P-4m2 AlInP2(001) [zincblende (100)] on I-42d MgGeP2(001), fit 2 by r2SCAN+rVV10 with dielectric-dependent hybrid r2SCAN band edges (remark: not checked against measurements) → valence offset (film less substrate) 0.02 eV, conduction offset (film less substrate) 0.13 eV
tetragonal InGaSb₂(100) [zincblende (110)] on cubic La₂O₃(110) by r2SCAN+rVV10 with HSE06 band edges → valence offset (film less substrate) 2.40 eV, conduction offset (film less substrate) -2.40 eV